Ge(100)-(2×1), with one H on each dimer atom, recoil ejection of H from the surface, kick 50° from the outward normal at a random open azimuth to the H atom, which has 1 H-Ge bond to the surface and is outermost, 1.28 nm² cell at 0 K; r2SCAN molecular dynamics (remark: not checked against measurements); estimated asymptotic outward kinetic energy of H for an initial recoil energy of 3.892 eV: 0.04 eV; estimated asymptotic outward kinetic energy of H for an initial recoil energy of 5.302 eV: 0.54 eV; estimated asymptotic outward kinetic energy of H for an initial recoil energy of 7.343 eV: 1.27 eV
CH4/α-cristobalite SiO2(101) with 4.9 Si–H nm⁻², adsorbed as the whole molecule, 0.61 per square nanometre; r2SCAN+rVV10; surface distortion energy: 0.00 eV; adsorbate distortion energy: 0.00 eV; interaction energy between the deformed adsorbate and the deformed surface: -0.14 eV; non-local van der Waals contribution to the adsorption energy: -0.09 eV; change in zero-point energy upon adsorption: 0.03 eV; harmonic wavenumber of the highest-frequency adsorbate mode: 3152 cm-1
bare Ru(0001), gain peak (mostly the umbrella of CH3 bonded to In) in the infrared difference spectrum (after less before, reacting groups only, field normal to the surface, 20 cm-1 line width) of the step InMe3 → InMe2* + Me*, 1.0 nm² cell; r2SCAN+rVV10 (remark: such values missed their lab check in r2SCAN+rVV10; the product may have lower forms); harmonic vibrational frequency: 1127 cm-1
NH2/Au(111), clean surface, adsorbed as the whole molecule, 0.86 per square nanometre; r2SCAN+rVV10 (remark: the real surface's reconstruction is left out); shortest bond length between an N atom of the adsorbate and an Au atom of the surface: 2.17 Å; largest change in N-H bond length on adsorption: -0.012 Å
gaseous V2F10 in the saturated vapor over solid VF5, chain structure, space group Pnma, 8 formula units per primitive cell; PBE0-D4//rev-vdW-DF2 (remark: the same calculation in rev-vdW-DF2 missed its lab check on differences between like compounds; melting and decomposition are ignored); mole fraction x at the 1 Torr vapor-pressure temperature: 3.4e-08
ordered ZnSe0.25S0.75 (space group No. 215), Ru dopant on a Zn site (Ru_Zn), chemically ordered alloy; DD-RSH-CAM; nearest-neighbour Ru–S distance, charge state +2: 2.22 Å; displacement of Ru from the lattice site in charge state +2: 0.01 Å; nearest-neighbour Ru–S distance, charge state +1: 2.27 Å; displacement of Ru from the lattice site in charge state +1: 0.17 Å; nearest-neighbour Ru–S distance, charge state 0: 2.41 Å; displacement of Ru from the lattice site in charge state 0: 0.09 Å
rutile tin dioxide, Gd dopant on a Sn site (Gd_Sn); DD-RSH-CAM; displacement of Gd from the lattice site in charge state +1: 0.40 Å
a bilayer of BiTeI (Te-Bi-I from the bottom) in AbC BcA stacking, sites lettered from the bottom, anions in capitals; HSE06-D3(BJ) on r2SCAN+rVV10 geometries (remark: not checked against measurements); electrostatic potential difference (vacuum above minus vacuum below): -905.7 mV
freestanding (101)-oriented tetragonal Hf0.5Zr0.5O2 (P42/nmc) thin film with a thickness of 5 cation layers, indices in the a, b, c = 3.6, 3.6, 5.2 Å setting, Hf/Zr alternating plane by plane, after adsorption of 4 H2O per side per 45 Å² cell; PBEsol on r2SCAN+rVV10 geometries (remark: the same calculation in r2SCAN+rVV10 missed its lab check; the bare film is only metastable; it may have no barrier to the lower form; only metastable); integral adsorption energy per H2O, starting from the uncovered film (negative for exothermic uptake): -1.095 eV
zircon (ZrSiO4), F–vacancy defect pair (F_O–Va_Zr), charge state -1; r²SCAN; average net Bader charge of 2 oxygen atoms at a distance of 2.4 Å from the defect centre: -1.44 e; average Bader charge of 2 O atoms 2.5 Å from the defect center (lower-valued of 2 types at that distance): -1.45 e; Bader charge of one O atom 2.5 Å from the defect center (higher value of the 2 types at that distance): -0.79 e; QTAIM charge of a single Si atom 2.7 Å away from the defect centre: 3.19 e; QTAIM charge of a single Si atom 2.9 Å away from the defect centre: 3.19 e; QTAIM charge of a single Zr atom 3.0 Å away from the defect centre: 2.75 e
reaction CuCl* + H* → Cu* + HCl* on Al-terminated θ-CuAl2(001) precovered with 19.2 H per nm², simulation cell of 1.46 nm² in the surface plane; rev-vdW-DF2 (remark: the surface itself rearranges; the layer rearranges into a higher form than its reference, and a lower one may exist); stretched Cu-Cl bond length in the TS geometry (bond breaking): 3.40 Å; r(Cl···H) of the newly forming bond in the transition structure: 1.51 Å; abs(ν_imag) at the TS, rigid slab: 727 cm-1; q_ads(TS), net Bader charge: -0.75 e; ZPE(TS) − ZPE(reactant state): -0.09 eV
pristine (111) facet of Al, ordered monolayer of the thiol C6H5F9S (R-SH → RS* + ½ H2, R = 1H,1H,2H,2H-perfluorohexyl), 1-molecule cell, 2.9 molecules/nm²; rev-vdW-DF2 (remark: this kind of calculation missed its lab check; such changes were mostly too negative; a thicker slab binds a little more weakly); work function change upon coating: 0.20 eV
bare monoclinic HfO2(001), O atom (bonded to H and C, and to Hf of the surface; donating an H bond to O) of intact adsorbed HCOOH, coverage 0.95 per nm²; r2SCAN ΔSCF on r2SCAN+rVV10 geometries (remark: its lab check passed, but had no case like this; the surface is metastable, as it has a lower form; at best metastable, as a reacted form is lower; a bond of the surface opens); O 1s core-level binding energy (CLBE, from the surface's pre-adsorption vacuum level, aligned to one measured peak): 538.89 eV; XPS chemical shift of O 1s from the substrate component: 2.84 eV; ΔBE_initial(O 1s) vs. substrate peak: 1.56 eV; O 1s core-level shift from the substrate line (final-state part only): 1.28 eV
ZnSe (F-43m) with Al on 3.12% of the Zn sites (6.9×10²⁰ cm⁻³), periodic array of neutral dopants, at the undoped r2SCAN lattice, no spin-orbit coupling; LAK on r2SCAN geometries (remark: not checked against measurements); Fermi energy measured from the bottom of the conduction band for rigid filling of the undoped host bands with as many electrons: 1.073 eV; DOS at the Fermi level in the rigid-band approximation (undoped host, same electron density): 2.2e+21 per eV per cm³
clean wurtzite ZnO(10-10) surface, recoil ejection of O from the surface, cell 1.34 nm², 0 K, highest O in the slab (3 O-Zn bonds to the surface) recoiling with 9.661 eV at 50° from the outward normal, azimuth random and open, single trajectory; r2SCAN molecular dynamics (remark: may be off, as the trajectory didn't conserve energy well); peak pull-back force F_max(O): 3.32 eV/Å; vertical distance risen by O at the point of strongest force: 1.14 Å; ejection angle from the surface normal as the O clears the surface: 70 degrees; kinetic energy of O parallel to the surface at the moment of escape: 2.71 eV; instantaneous kinetic energy of the substrate atoms as the O breaks clear: 0.49 eV; maximum substrate atom displacement at the moment of O escape: 0.27 Å
otherwise H-covered AlN(0001)-2×2 with N adatoms, reaction OH* + H* → H2O(g) (recombinative desorption) at an adatom and the nearest rest atom (N-H and Al-OH), 1.00 nm² cell; ωB97M-V//r2SCAN+rVV10 (remark: r2SCAN+rVV10 missed its lab check on barriers; other bonds change too; the saddle may be that of another motion); barrier for the back reaction of the adsorbed products: 1.23 eV; energetic span of the reaction path, desorption included (largest rise from any state to a later one): 4.35 eV